Computed values

compound; space group; functional; formation energy [eV/atom]; experiment
orthorhombic La2ZnO4; Cmce; r²SCAN; -3.04; -
hexagonal La5Ge3N; P63/mcm; r2SCAN+rVV10; -1.09; -
hexagonal Zr6OsBi2; P-6; r²SCAN; -0.35; -
tetragonal Ni4PdGaAs; P4/mmm; r²SCAN; -0.32; -
triclinic TlGe2SbSe6; P1; r2SCAN+rVV10; -0.31; -
BiP3O9; P21/c; r²SCAN; -2.17; -
Ba5O4(O2); Cm; r²SCAN; -2.57; -
orthorhombic RbTaO3; Amm2; r²SCAN; -2.82; -
rhombohedral Pt7Cu2AgAlO2; R3m; r2SCAN+rVV10; -0.72; -
AlB2-type ScB2; -; r²SCAN; -0.91; formation enthalpy = -63.3 kcal/mol (298 K)
orthorhombic Ba2SrSbN; Cmcm; r2SCAN+rVV10; -1.12; -
rhombohedral ErInTe2; R-3m; r²SCAN; -1.13; -